Calculated properties

formula	symmetry	functional	remark	formation energy from the elements [eV/atom]
VMo5Ge2	P-4m2	DFT-PBEsol	-	-0.27
CdScRhPt	F-43m	DFT-PBEsol	-	-0.74
AcRuCoO6	P312	DFT-PBEsol	-	-1.78
CrBiS2	C2/m	DFT-PBEsol	doubtful: it relaxed to a cell whose proportions differ from the given one's by over 8%	-0.55
Cu3Bi	P63/mmc	DFT-PBEsol	-	0.15
LaFeAl4	Pmma	vdW-DF	doubtful: it includes the strain energy of another functional's geometry	-0.43
Hf3SSeTe4	P3m1	HSE06+D3(BJ)	doubtful: it includes the strain energy of another functional's geometry	-1.19
BaCeMn2O6	P4/mmm	DFT (r2SCAN)	doubtful: it includes the strain energy of another functional's geometry	-2.84